When Cd11Zn4IrTe16 (space group I-42m, #121) is calculated with HSE, the calculated band gap is 1.10 eV.